First-principles data

At the HSE06 on r2SCAN geometries level, an O atom (bonded to 2 In, 1 Ga and 1 Zn; 3.38 Å from the defect) at an O vacancy (charge 0; the missing O was bonded to 3 In; nearest metals In at 1.7 Å, In at 2.1 Å, In at 2.4 Å, Ga at 2.9 Å and Ga at 3.5 Å) in melt-quenched amorphous InGaZnO$_4$ (quench rate 3 K/ps) (remark: such values missed their lab check; a learned potential made the glass) shows a quadrupole coupling C_Q of ¹⁷O of -1.93 MHz.